Task: estimate the HSE result for Pb3Ge2S2Se3 (R3m).
Answer: ΔEf -0.39 eV atom⁻¹

Task: estimate the PET-MAD-S 1.6 (machine-learned potential) result for Sc2InN3 (P-3m1) (-3.6% biaxial strain in the (0001) plane).
Answer: energy difference ΔE with respect to the unstrained lattice 47.35 meV/atom and half-trace of the in-plane stress tensor (compression negative) -19.15 GPa

Q: What does HSE give for orthorhombic VRuIrPt (Pmmm, no. 47) (constrained to the VFeIrPt lattice)?
A: The electronic DOS in a window of about ±0.2 eV centered on the Fermi energy is 0.319 states/eV per atom and the mean carrier speed at the Fermi energy is 7.632 10⁵ m/s.

Q: What does PET-MAD-S 1.6 (machine-learned potential) give for rhombohedral RbMg₄P₂Bi (R-3m, no. 166) (remark: without LO-TO splitting)?
A: The highest phonon wavenumber at q = 0 (without LO–TO splitting) is 378 cm-1.

Q: What does r²SCAN give for orthorhombic ZrMoW₂N₂ (Amm2, no. 38)?
A: The volume per atom is 13.2 Å³ per atom.

Task: estimate the GGA-PBEsol result for tetragonal CsMg₂Cd₂P₃ (P4mm, no. 99).
Answer: directionally averaged hole effective mass (harmonic mean) 0.498 m₀, shear modulus (VRH average) 19.96 GPa, E_VRH 49.82 GPa, single-crystal elastic constant C11 88.89 GPa and single-crystal elastic constant C12 18.18 GPa

Task: estimate the vdW-DF3-opt2 result for tetragonal ScZrRuRh (P4mm, no. 99).
Answer: calculated band gap 0.00 eV

Q: What does LDA give for tetragonal CoCu₅ (P4/mmm, no. 123) (remark: doubtful: it includes the strain energy of another functional's geometry)?
A: The ΔEf is 0.08 eV atom⁻¹.

Task: estimate the Stillinger-Weber (force field) result for tetragonal Zn₃SSe₂ (I-4m2, no. 119) ((001)-plane biaxial strain: +2.4%).
Answer: volume per atom 22.4 Å³ per atom

Task: estimate the SevenNet-l3i5 (machine-learned potential) result for Ta2WAl3 (R-3m) (remark: without LO-TO splitting).
Answer: highest phonon wavenumber at q = 0 (without LO–TO splitting) 609 cm-1

Q: What does GGA-PBEsol give for Ga5AlP4As2 (P3m1) (+2% uniaxial strain along [11-20])?
A: The calculated band gap is 0.35 eV.

Q: What does vdW-DF2 give for tetragonal CsNaIn₂Si₂ (P4mm, no. 99)?
A: The volume per atom is 34.6 Å³ per atom.